DFT results

- MoAsF (R3m, no. 160), uniaxial strain ε = +2.25% along [1-100]: PBE+D3(BJ) strain energy 4.155 meV per atom, uniaxial stress (+ tensile, − compressive) 3.835 GPa
- fluorite-type Sn2Pt: DFT (PBE) ρ_calc 10.20 g/cm3, average distance from each atom to its closest neighbor 2.838 angstrom, lattice constant a 6.555 angstrom, average Pt-site bond length (8 nearest neighbors) 2.838 angstrom; vs experimental value: a = 6.43 Å (fluorite type (C1), 298 K)
- SnAl2SrO6 (P4/mmm, no. 123): DFT (PBE) heat of formation -2.22 eV/atom
- InS (C2/m), +1% biaxial strain in the (001) plane: WC theoretical lowest direct band-gap energy E_dir 1.213 eV; vs experimental value: unstrained InS (β, orthorhombic): smallest direct gap = 2.58 eV
- rutile VO2: PW91 average DOS within approximately ±0.2 eV of the Fermi level 0.507 states/eV per atom, spin polarization near the Fermi level 99.62 %, largest local magnetic moment (spin contribution) 1.066 μB
- Sn2Mn3Ge3As6 (I-4, no. 82): DFT (PBE) total magnetic moment per atom 0.00 Bohr magnetons per atom
- ZnHgCd2S4 (P3m1, no. 156): HSE06@PBE theoretical lowest direct band-gap energy E_dir 1.633 eV
- Sr3B2Mn3O12 (P-62m): PBE+U lattice constant a 8.553 angstrom, lattice constant c 3.772 angstrom
- GdPtBi (P42/mmc): SevenNet-0 (machine-learned potential) heat of formation -0.83 eV/atom
- SnO, isolated sheet, isotropic in-plane strain of -2%: DFT (PBEsol) strain energy 7.623 meV per atom, mean in-plane stress (σ_xx + σ_yy)/2 (negative in compression) -1.774 N/m
- Zn2Cl3Br (P-6m2, no. 187): HSE06+D4 theoretical bandgap 2.32 eV
- VNbN2 (P3m1, no. 156), (0001) in-plane biaxial strain of +1%: PET-OMAD-S (machine-learned potential) strain energy 3.598 meV per atom, mean in-plane stress σ_∥ (positive = tensile) 5.886 GPa
- NbVAs2Cl2 (P2/m, no. 10), (010) in-plane biaxial strain of +1%: DFT (PBEsol) total magnetic moment per atom 0.00 Bohr magnetons per atom
- Mo2HfN3 (P-3m1, no. 164): PET-OMAD-S (machine-learned potential) mean atomic volume 10.4 Å³/atom
- ScVMnCo (P4mm): DFT (PBE) (remark: doubtful) average DOS within approximately ±0.2 eV of the Fermi level 0.433 states/eV per atom
- HfZr3O8 (Pmm2, no. 25), uniaxial strain ε = +2% along [001]: RPBE hole conductivity effective mass (directional harmonic mean) 1.299 m_e